Computed values

Compound; Space group; Method; Plasma frequency [eV]; Rms Fermi velocity [×10⁵ m/s]; Resistivity times mean free path [×10⁻¹⁶ Ω m²]
cubic Zn13In; Fm-3c, cubic; r2SCAN; 3.92; 6.94; 24.6